DFT results

r²SCAN+rVV10//rev-vdW-DF2 gives Al(C2H5)2Cl(ads) → Al(C2H5)2(ads) + Cl(ads) on Al/Cu-terminated η2-CuAl(001) in the b < c < a axis setting (remark: the same calculation in rev-vdW-DF2 missed its lab check) a forward activation barrier from the adsorbed reactant of 0.77 eV and an apparent activation energy relative to the gas-phase reactant of -1.24 eV.

r²SCAN+rVV10//rev-vdW-DF2 gives the reaction Al(iPr-amd)Cl2* → Al(iPr-amd)Cl* + Cl* on Al-terminated NiAl(100) (iPr-amd: N,N'-diisopropylacetamidinate) (remark: the same calculation in rev-vdW-DF2 missed its lab check) a forward activation barrier from the adsorbed reactant of 0.44 eV and an apparent activation energy relative to the gas-phase reactant of -2.42 eV.

rev-vdW-DF2 predicts that the dissociation of adsorbed MoOF4 into adsorbed MoF4 and O on O-precovered Mo(110) (10.7 O atoms per nm²) (cell cross-section 1.12 nm^2) (remark: this method missed its lab check on clean surfaces' barriers; the layer rearranges into a higher form than its reference, and a lower one may exist; an adsorbed state may be short-lived; the layer has a lower arrangement that the search missed) has a forward activation barrier from the adsorbed reactant of 0.84 eV.

r²SCAN+rVV10//rev-vdW-DF2 gives Al(CH3)3Cl* dissociation into Al(CH3)2Cl* and CH3* on Ru(0001) (remark: the same calculation in rev-vdW-DF2 missed its lab check; a bond is so stretched that an adsorbate may be little more than its pieces) a forward activation barrier from the adsorbed reactant of 0.09 eV.

r²SCAN+rVV10//rev-vdW-DF2 gives the reaction SiHCl3* → SiCl3* + H* on Si-terminated NbSi2(10-12) precovered with 3.9 CH3O per nm² (1.53 nm² cell) (remark: the same calculation in rev-vdW-DF2 missed its lab check on clean surfaces' barriers; it may split as it lands; the saddle is mainly another motion than the bond's breaking) a forward activation barrier from the adsorbed reactant of 0.31 eV.

r²SCAN+rVV10//rev-vdW-DF2 predicts that the reaction RuCl2(CO)3* → RuCl2(CO)2* + CO* on Ru/Si-terminated CsCl-type RuSi(110) precovered with 10.3 H per nm² (0.97 nm² cell) (remark: the same calculation in rev-vdW-DF2 missed its lab check on clean surfaces' barriers) has a forward activation barrier from the adsorbed reactant of 0.46 eV, an apparent activation energy relative to the gas-phase reactant of -2.19 eV and a transition-state energy relative to that on the clean surface, both referenced to the gas phase of 0.70 eV.

RPBE//rev-vdW-DF2 gives CH3NH2(ads) → CH3(ads) + NH2(ads) on ScSi(010) (Sc/Si termination, cell axes c < a < b) a forward activation barrier from the adsorbed reactant of 1.50 eV and an apparent activation energy relative to the gas-phase reactant of 0.84 eV.

optB88-vdW//rev-vdW-DF2 predicts that CH3CH2I* → CH3CHI* + H* on Ir(111) precovered with 11.6 F/nm² (cell cross-section 1.03 nm^2) (remark: the same calculation in rev-vdW-DF2 missed its lab check on clean surfaces' barriers) has a forward activation barrier from the adsorbed reactant of 0.86 eV, an E_a,rev (from separately adsorbed products) of 0.83 eV and a transition-state energy relative to that on the clean surface, both referenced to the gas phase of -1.30 eV.

rev-vdW-DF2 predicts that the elementary step cyclo[CCHCHCHCH]* → cyclo[CCCHCHCH]* + H* on D0₂₃-type ZrAl3(110) with Al termination (remark: this method missed its lab check) has a forward activation barrier from the adsorbed reactant of 0.97 eV.

rev-vdW-DF2 gives the reaction CNH* → NH* + C* on Al/Ru-terminated RuAl(110) (remark: this method missed its lab check) a forward activation barrier from the adsorbed reactant of 0.98 eV.

optB88-vdW//rev-vdW-DF2 predicts that the elementary step SiHN(C(CH3)(NCH3))(CH3)* → H* + SiN(C(CH3)(NCH3))(CH3)* on Ni/Si-terminated NiSi(010), axis setting b < a < c (remark: the same calculation in rev-vdW-DF2 missed its lab check) has a forward activation barrier from the adsorbed reactant of 0.65 eV.

optB88-vdW//rev-vdW-DF2 predicts that the reaction AlH2(iPr-amd)* → AlH(iPr-amd)* + H* on Al-terminated Ni2Al3(10-11) (iPr-amd: N,N'-diisopropylacetamidinate) (remark: the same calculation in rev-vdW-DF2 missed its lab check) has a forward activation barrier from the adsorbed reactant of 0.52 eV and an apparent activation energy relative to the gas-phase reactant of -1.75 eV.

optB88-vdW//rev-vdW-DF2 gives the reaction Ti(N(CH3)2)3(Cp)* → Ti(N(CH3)2)2(Cp)* + N(CH3)2* on Si-terminated C54-TiSi2(111) precovered with 8.8 Cl per nm² (cell cross-section 1.82 nm^2) (remark: the same calculation in rev-vdW-DF2 missed its lab check on clean surfaces' barriers; the surface itself rearranges; the layer rearranges into a lower form than its reference; an adsorbed state may be short-lived; counts from the reactant's rearranged layer; the top may be too high, as its layer is in a higher form than the reactant's; may include a further rebuilding of the surface) a forward activation barrier from the adsorbed reactant of 0.99 eV.

RPBE//rev-vdW-DF2 gives the reaction Rh(C2H4)2(acac)* → Rh(CH3C(O)CHC(CH2)O)(C2H4)2* + H* on Rh(211) precovered with 5.6 CH3 per nm² (1.78 nm² cell, acac: acetylacetonate) (remark: the reactant is unbound in this method, so this means little) a forward activation barrier from the adsorbed reactant of 1.03 eV.

optB88-vdW//rev-vdW-DF2 predicts that the reaction Mo(PF3)6* → Mo(PF3)5* + PF3* on Si-terminated tetragonal MoSi2(112) precovered with 1.8 PF3 per nm² (cell cross-section 1.65 nm^2) (remark: the same calculation in rev-vdW-DF2 missed its lab check on clean surfaces' barriers; the layer rearranges into a lower form than its reference; counts from the reactant's rearranged layer) has a forward activation barrier from the adsorbed reactant of 1.13 eV.

optB88-vdW//rev-vdW-DF2 gives the reaction SiH3N(CH3)2* → N(CH3)2* + SiH3* on Si-terminated tetragonal WSi2(112) precovered with 14.5 F per nm² (cell cross-section 1.24 nm^2) (remark: the same calculation in rev-vdW-DF2 missed its lab check on clean surfaces' barriers; the surface itself rearranges; the layer rearranges into a higher form than its reference, and a lower one may exist; the layer has a lower arrangement that the search missed; the barrier may be too high, as the path starts above the reactants' lowest state; may include a further rebuilding of the surface) a forward activation barrier from the adsorbed reactant of 2.75 eV.

r²SCAN+rVV10//rev-vdW-DF2 predicts that the reaction Mo(CH3NCH2)(N(CH3)2)* → Mo(N(CH3)2)* + CH3NCH2* on Si-terminated Mo3Si(110) precovered with 14.8 Si per nm² (cell cross-section 1.35 nm^2) (remark: the same calculation in rev-vdW-DF2 missed its lab check on clean surfaces' barriers; the surface itself rearranges; the layer has a lower arrangement that the search missed; the saddle has no imaginary mode on a rigid slab) has a forward activation barrier from the adsorbed reactant of 0.62 eV and an E_a,rev (from separately adsorbed products) of 1.36 eV.

optB88-vdW//rev-vdW-DF2 gives *CH2N → *HCN + *H on the Co/Si-terminated CoSi2(110) facet (remark: the same calculation in rev-vdW-DF2 missed its lab check) a forward activation barrier from the adsorbed reactant of 1.18 eV.

RPBE//rev-vdW-DF2 gives AlH(CH3)2* → AlH(CH3)* + CH3* on PF3-precovered (3.0 nm⁻²) Al/Rh-terminated RhAl(110) (cell cross-section 1.01 nm^2) (remark: the layer rearranges into a higher form than its reference, and a lower one may exist) a forward activation barrier from the adsorbed reactant of 0.47 eV and an apparent activation energy relative to the gas-phase reactant of -0.61 eV.

r²SCAN+rVV10//rev-vdW-DF2 predicts that the formation of ring-opened SiN(C(CH3)(NCH3))(CH3)* from cyclo[C(CH3)N(CH3)SiN(CH3)]* on Ni(111) (remark: the same calculation in rev-vdW-DF2 missed its lab check) has a forward activation barrier from the adsorbed reactant of 0.41 eV.

RPBE//rev-vdW-DF2 predicts that the reaction AlH2(hfac)* → AlH2* + hfac* on Al/Cu-terminated θ-CuAl2(101) (hfac: hexafluoroacetylacetonate) (remark: the saddle has no imaginary mode on a rigid slab; the surface itself rearranges; the barrier may be too low, as DFT didn't follow the whole path; DFT didn't follow the whole path) has a forward activation barrier from the adsorbed reactant of 1.11 eV and an apparent activation energy relative to the gas-phase reactant of 0.81 eV.

optB88-vdW//rev-vdW-DF2 predicts that the surface reaction Mo(NH3)(PF3)4(ads) → Mo(PF3)4(ads) + NH3(ads) on Mo/N-terminated β-Mo2N(001) (remark: the same calculation in rev-vdW-DF2 missed its lab check; further bonds break past the saddle) has a forward activation barrier from the adsorbed reactant of 0.44 eV.

optB88-vdW//rev-vdW-DF2 gives H elimination from adsorbed Pt(CH3)2(CO)2 to adsorbed Pt(CH2)(CH3)(CO)2 on Si-terminated PtSi(011) (lattice axes b < a < c) carrying 5.7 I/nm² (cell cross-section 1.58 nm^2) (remark: the same calculation in rev-vdW-DF2 missed its lab check on clean surfaces' barriers; the surface itself rearranges) a forward activation barrier from the adsorbed reactant of 2.63 eV and an apparent activation energy relative to the gas-phase reactant of 2.03 eV.